First-principles data

Pd4NiCoSn2 [Pmmm]; PBEsol; formation enthalpy -0.3 eV per atom
Al2Hf2O7 [C2/m]; r²SCAN; formation enthalpy -3.3 eV per atom
Fe2Co3Pt2Ni [Amm2]; r²SCAN (remark: doubtful: it includes the strain energy of another functional's geometry); formation enthalpy -0.1 eV per atom
TiPt4SSe9 [P3m1]; HSE06 (remark: doubtful: it includes the strain energy of another functional's geometry); formation enthalpy -0.6 eV per atom
WMn2Zn [P4/mmm]; LDA; formation enthalpy 0.1 eV per atom
LiYI4 [P-1]; r2SCAN+D3(BJ); formation enthalpy -1.8 eV per atom
ordered Ti0.25Zr0.75SSe [P3m1]; r2SCAN+rVV10 (remark: doubtful: it includes the strain energy of another functional's geometry); formation enthalpy -1.6 eV per atom
Lu2Bi4O9 [C2/m]; PBEsol; formation enthalpy -2.0 eV per atom
Sc4AsTe4 [I4/m]; PET-OMat-S (machine-learned potential); formation enthalpy -1.2 eV per atom
Ca2PtNi3P4 [P-4m2]; PBEsol; formation enthalpy -0.9 eV per atom
CuPd3Au2Sn8 [Pm]; r²SCAN; formation enthalpy -0.3 eV per atom
La2RhPt3Ge4 [P-4m2]; r²SCAN; formation enthalpy -1.0 eV per atom
ErMg2La [Fm-3m]; SevenNet-0 (machine-learned potential); formation enthalpy -0.1 eV per atom
MgCdHg2Se4 [R3m], R3m order with 30% unlike pairs; r²SCAN; formation enthalpy -0.7 eV per atom
ordered RbTa0.5Nb0.5O3 [Imm2]; MACE-MPA-0 (machine-learned potential); formation enthalpy -2.6 eV per atom
TaRu2Al2Ge [I4/mmm]; HSE06; formation enthalpy -0.6 eV per atom
Mg2CoZn3 [R-3m]; SCAN+rVV10 (remark: doubtful: it includes the strain energy of another functional's geometry); formation enthalpy -0.2 eV per atom
ordered Mg0.25Cd0.75S [R3m]; HSE06; formation enthalpy -0.9 eV per atom
La2Sc2In2O [I4/mmm]; r²SCAN; formation enthalpy -1.4 eV per atom
LuIrAl [P-62m]; PBEsol; formation enthalpy -0.9 eV per atom
HfN [F-43m]; revTPSS; formation enthalpy -1.5 eV per atom; vs observed: HfN (NaCl type, Fm-3m): formation enthalpy = -369.4 kJ/mol
ordered La2AgIn0.5Ga0.5 [R-3m]; HSE06 (remark: doubtful: it includes the strain energy of another functional's geometry); formation enthalpy -0.5 eV per atom
ordered La4AsSbSe0.5S1.5 [C2/m]; SG4 (remark: doubtful: it includes the strain energy of another functional's geometry); formation enthalpy -1.7 eV per atom
Pt2Zn4GaSi [P-6m2]; r²SCAN; formation enthalpy -0.4 eV per atom
ZnPbO3 [R32]; r²SCAN; formation enthalpy -1.2 eV per atom
Zr3TiNb2Ge4 [Amm2]; PBEsol; formation enthalpy -0.8 eV per atom
SnSi5 [P2/c]; optB88-vdW (remark: doubtful: it includes the strain energy of another functional's geometry); formation enthalpy 0.1 eV per atom
TaCr2InB4 [Pmmm]; r2SCAN+rVV10; formation enthalpy -0.3 eV per atom
Co10CuPd [Cm]; PBEsol; formation enthalpy 0.1 eV per atom
HfSc3Zn2Al6 [R3m]; PET-OMat-S (machine-learned potential); formation enthalpy -0.5 eV per atom
MgPt5Sn [P4/mmm]; rVV10; formation enthalpy -0.5 eV per atom
ordered PbS0.25Se0.5Te0.25 [R3m], ordered R3m structure with 10% unlike-atom pairs; PBEsol; formation enthalpy -0.5 eV per atom